Computed values

HSE06 run on MgO (Fm-3m), Pb on Mg's site, charge +1, spin 1/2, about Oh symmetry, nucleus: Mg with 6 O at 2.06 to 2.16 Å, 3.06 Å from the atom with the most spin, mean of 12 alike (remark: the isotropic part lacks core polarization) finished: magnesium-25 hyperfine interaction along the principal axis of weakest coupling = 0.48 MHz, ²⁵Mg principal hyperfine coupling constant of intermediate magnitude = 0.63 MHz, largest-magnitude principal value of the ²⁵Mg hyperfine tensor = 0.71 MHz